Calculated properties

Within DFT-r2SCAN, Sc2CoAl8 in P4/mmm is found to have a perceptual lightness L* of 80, an a* of -1, a colour coordinate b* of 1 and a CIELAB chroma C* of 2.